## Au2Ba3P4Zn2 in No. 164, aluminum replacing zinc, 1 in every 8 substituted
HSEsol results
N(E) within ~0.4 eV of EF: 0.174 states/eV per atom

## Cu6GeZn5 in No. 10, neutral copper vacancy (next to 4 Cu, 1 Ge and 7 Zn), supercell of 24 atoms
PBEsol results
N(E) within ~0.4 eV of EF: 0.261 states/eV per atom

## AuAl in Cmcm
TM results
N(E) within ~0.4 eV of EF: 0.257 states/eV per atom

## Se4Ti5 in No. 87, cadmium replacing titanium (7-fold site), 1 in every 15 substituted
r²SCAN-L results
N(E) within ~0.4 eV of EF: 0.770 states/eV per atom

## AlB2-type YB2 in P6/mmm, Pb substituting for Y, 1 in 8
r2SCAN results
N(E) within ~0.4 eV of EF: 0.300 states/eV per atom

## AsAuSr in No. 187, neutral gold vacancy (site 2 of 2), supercell of 36 atoms
PBEsol results
N(E) within ~0.4 eV of EF: 0.137 states/eV per atom

## Fe8Pt in No. 139
r2SCAN results
N(E) within ~0.4 eV of EF: 0.543 states/eV per atom
spin polarization near the Fermi level: -54.46 %
largest local magnetic moment (spin contribution): 2.917 μB

## BaO3W in No. 221
PBEsol results
N(E) within ~0.4 eV of EF: 0.340 states/eV per atom